According to BEEF-vdW (Quantum ESPRESSO, free layers: 2, layers: 4), atomic oxygen on the Pd monolayer supported on Au(111) at a strain of -3% has an oxygen adsorption energy (θ = 1/4 ML) of -0.868 eV, an adsorption energy of oxygen on increasing the coverage from 1/4 to 1/2 ML of -0.609 eV, an adsorption energy E_ads of the O added between 1/2 and 1 ML of 0.675 eV, a change in work function at a coverage of 1/4 monolayer of 0.67 eV and a perpendicular O vibrational frequency at 1/4 ML of 407 cm-1.

At the HSE06 + SOC level, Sb substituting for Si on the film side of the interface between Si and amorphous Ti0.33Si0.67 (sample 2, site 1, coordinated by 2 Ti and 3 Si) shows an E_seg relative to the bulk of -1.21 eV and a change in n-type Schottky barrier height of -0.165 eV.

At the PET-MAD (a learned potential) level, the elementary copper diffusion step along Si⁰–Si³⁺–O in (111)-oriented Si–SiO2 interface structure E (entry 33 with Si–Si = 2.43 Å and Si–O–Si = 131°) shows an E_final − E_initial for the jump of 1.84 eV and an energy barrier for the hop of 1.84 eV.

At the r2SCAN level, Al substituting for Si in atomic plane 5 of the interface between amorphous Ti0.33(Si,Ge)0.67 and Si0.5Ge0.5 (site 1, coordinated by 1 Ge and 3 Si, sample 4) shows a ΔV on dopant incorporation of 3.31 Å³, an energy remaining after the dopant is removed of 0.00037 eV and an abs(ΔV) remaining after removal of the dopant of 0.17 Å³.

At the r2SCAN (VASP, relaxed) level, sample 7 of the Si0.5Ge0.5/amorphous Ti0.50(Si,Ge)0.50 junction with Ga in place of Si at film site 1 (neighboring atoms: 1 Ge and 3 Si) shows an E_seg relative to the bulk of -0.138 eV, a change in n-type Schottky barrier height of 0.367 eV and a ΔV on dopant incorporation of -0.601 Å³.

At the PET-MAD (a learned potential) level, a Σ5(210) rhodium grain boundary with sulfur segregated to interstitial site 1 and fluorine to the compressed substitutional site shows a mean segregation energy ΔE_seg per point defect of -1.36 eV, a grain boundary energy per unit area of -1.32 J/m2 and a grain boundary expansion of 1.69 angstrom.

At the HSE06 level, C migration along S_O-Si⁴⁺-O at the Si(110)/SiO2 interface under -0.1% strain (model A, around site 7, Si-O-Si angles 128° and 145°) shows an E_form vs. the atom in crystalline Si of 3.35 eV and an E_final − E_initial for the jump of 0.456 eV.

At the PET-MAD (a learned potential, unrelaxed) level, a-Ti0.50Si0.50/Si interface model 14 with As_Si in plane 3 (site 1, 4 Si in the first shell) shows an E_seg relative to the bulk of 0.195 eV.

At the a tunnelling model on r2SCAN (our DFT code, unrelaxed) level, sample 4 of the a-Ti0.50(Si,Ge)0.50/Si0.5Ge0.5 contact stack with P in place of Ge in the film (site 3, coordination shell of 4 Ti, 2 Ge and 1 Si) shows a log10(ρc [Ω·cm²]) of -9.06.

According to r2SCAN (our DFT code, relaxing), a 2-fold supercell of the Cu Σ27(115) boundary doped interstitially with C at site 1 has a mean segregation energy ΔE_seg per point defect of -0.975 eV, a grain boundary energy per unit area of 0.323 J/m2 and a grain boundary expansion of 0.305 angstrom.

At the r2SCAN (our DFT code, on a learned potential's structure, coarse mesh) level, the S-doped Ru (10-13) GB (substitutional, loose site) shows a mean segregation energy ΔE_seg per point defect of -0.789 eV and a grain boundary energy per unit area of 0.329 J/m2.

At the PET-MAD (a learned potential) level, Si hopping along O-Si⁴⁺-NH(for O) at a rough Si(001)/SiO2 interface (around 1: Si-O-Si 115° and 132°) at +3.9% strain with charge +2 shows a formation energy E_f with respect to the atom in crystalline silicon and a host of the same charge of 3.65 eV and an E_final − E_initial for the jump of 1.35 eV.

At the r2SCAN (CP2K, on a learned potential's structure) level, the Cu Σ3(111) grain boundary with S substituted at the loose site (5× supercell) shows a resistance-area product of 0.4883 fΩ m².

According to MP2 (PySCF), CO2 leaving F2(HO)Si-OCOF has an activation barrier of 0.756 eV and a reaction energy of -1.147 eV.

According to PET-MAD (a learned potential), a (10-13) grain boundary in Ru with its roomy atom taken out has a mean segregation energy ΔE_seg per point defect of 0.342 eV, a grain boundary energy per unit area of 2.49 J/m2 and a grain boundary expansion of 0.670 angstrom.

At the PET-MAD (a learned potential) level, O/Cu(111) (ε = +1.4%) shows an oxygen adsorption energy (θ = 1/4 ML) of -2.77 eV, an adsorption energy of oxygen on increasing the coverage from 1/4 to 1/2 ML of -1.46 eV, an adsorption energy E_ads of the O added between 1/2 and 1 ML of 0.276 eV and a perpendicular O vibrational frequency at 1/4 ML of 459 cm-1.

At the a tunnelling model on r2SCAN (VASP, relaxed) level, antimony replacing silicon at site 2 (surrounded by 2 Ni and 3 Si) in atomic plane 1 of sample 4 of an amorphous Ni0.50Si0.50 contact on silicon shows a log10(ρc [Ω·cm²]) of -9.08.

According to r2SCAN (VASP), oxygen on a monolayer of Co on Pt(111) at -2.5% strain has an oxygen adsorption energy (θ = 1/4 ML) of -4.02 eV, an adsorption energy of oxygen on increasing the coverage from 1/4 to 1/2 ML of -2.96 eV, a change in work function at a coverage of 1/4 monolayer of 0.14 eV and a perpendicular O vibrational frequency at 1/4 ML of 274 cm-1.

At the MP2 (PySCF) level, the insertion CF(OH) + H3Si–SbH2 → H3Si–CF(OH)–SbH2 shows a BE of the complex of 16.55 kJ mol⁻¹, an E(TS) − E(separated reactants) for insertion of 32.63 kJ mol⁻¹ and a Δ_rE of -139.84 kJ mol⁻¹.

According to r2SCAN, a Σ9(221) grain boundary in Co with C in hole 1 and C in hole 3 has a mean segregation energy ΔE_seg per point defect of -0.534 eV, a grain boundary energy per unit area of 0.355 J/m2 and a grain boundary expansion of 0.504 angstrom.

At the r2SCAN (VASP, relaxed) level, carbon replacing silicon at site 1, surrounded by 1 Ti, 1 Ge and 3 Si, in an amorphous Ti0.50(Si,Ge)0.50 film contacting Si0.5Ge0.5 (sample 12) shows an E_seg relative to the bulk of -0.0761 eV, a change in n-type Schottky barrier height of -0.179 eV and a ΔV on dopant incorporation of -18.8 Å³.

According to PET-MAD (a learned potential), Be hopping along Si⁰-Si²⁺-O at a Si(001)/SiO2 interface, model A (entry 12: Si-Si 2.33 Å, Si-O-Si 138°) at +4.0% strain has an E_final − E_initial for the jump of -1.30 eV and an energy barrier for the hop of 0.308 eV.

At the HSE06 level, an elementary Sb diffusion step along Si⁰→Si²⁺→O at a thick interface of SiO2 with (001)-oriented silicon (model C, entry 30, 2.33 Å Si–Si bond, 141° Si–O–Si angle) shows an E_form vs. the atom in crystalline Si of 3.44 eV, an E_final − E_initial for the jump of -0.0735 eV and an energy barrier for the hop of 1.48 eV.

At the PET-MAD (a learned potential) level, Pd hopping along Si⁴⁺-O-Si⁴⁺ in amorphous SiO2, model A (across 5: Si-O-Si 125°) at +4.0% strain shows an E_final − E_initial for the jump of -0.534 eV and an energy barrier for the hop of 0.23 eV.